Calculated properties

BaB2TeO6 (R-3, No. 148) / r²SCAN shifted to the HSE06 gap / n⊥c (λ = 589 nm): 2.09 / index of refraction along c at a wavelength of 589 nm: 1.94
KHC3O2 (P21/c) / r²SCAN shifted to the HSE06 gap / real part of the refractive index at 589 nm with the electric field 19° off the a axis: 1.64 / refractive index for 589 nm light polarised parallel to the b-axis: 1.91 / refractive index n for 589 nm light polarised at 32° to the c axis: 2.29
Ba5Ge2Br2 (Cmce, No. 64) / r²SCAN+rVV10 shifted to the HSE06 gap / refractive index na at 589 nm: 2.93 / refractive index for 589 nm light polarised parallel to the b-axis: 2.71 / index of refraction along c at a wavelength of 589 nm: 2.80
SrIBr (C2/m, No. 12) / r²SCAN+rVV10 shifted to the HSE06 gap / refractive index nearly perpendicular to (100) at a wavelength of 589 nm: 1.83 / refractive index n for 589 nm light polarised at 3° to the c axis: 1.86 / refractive index for 589 nm light polarised parallel to the b-axis: 1.86
graftonite-type Mn3(PO4)2 (P21/c) / r²SCAN+U shifted to the HSE06 gap / refractive index for 589 nm light polarised parallel to the b-axis: 1.71 / real part of the refractive index at 589 nm with the electric field 40° off the a axis: 1.72 / refractive index n for 589 nm light polarised at 31° to the c axis: 1.73
PbCo2As2O8 (R-3, No. 148) / r²SCAN+U shifted to the HSE06 gap / n⊥c (λ = 589 nm): 2.08 / index of refraction along c at a wavelength of 589 nm: 2.05
SrY2Te4 (strontium yttrium telluride) (P2/m, No. 10) / r²SCAN+rVV10 shifted to the HSE06 gap / index of refraction at 589 nm almost perpendicular to the ab-plane: 2.83 / refractive index for 589 nm light polarised parallel to the b-axis: 3.08 / real part of the refractive index at 589 nm with the electric field 7° off the a axis: 3.19
Mg2OSe (Pmmn) / r²SCAN shifted to the HSE06 gap / refractive index na at 589 nm: 2.30 / refractive index for 589 nm light polarised parallel to the b-axis: 2.26 / index of refraction along c at a wavelength of 589 nm: 2.22
TlSeO4 (R32, No. 155) / r²SCAN shifted to the HSE06 gap / n⊥c (λ = 589 nm): 1.92 / index of refraction along c at a wavelength of 589 nm: 1.97
Pb2O3 (R-3) / r²SCAN shifted to the HSE06 gap / n⊥c (λ = 589 nm): 2.45 / index of refraction along c at a wavelength of 589 nm: 2.38
EuCm3V4O16 (C222) / r²SCAN shifted to the HSE06 gap / refractive index na at 589 nm: 2.14 / refractive index for 589 nm light polarised parallel to the b-axis: 1.99 / index of refraction along c at a wavelength of 589 nm: 2.00
ThSn2O6 (thorium tin oxide) (C2/m, No. 12) / r²SCAN shifted to the HSE06 gap / real part of the refractive index at 589 nm with the electric field 22° off the a axis: 1.91 / refractive index n for 589 nm light polarised at 53° to the c axis: 1.93 / refractive index for 589 nm light polarised parallel to the b-axis: 1.94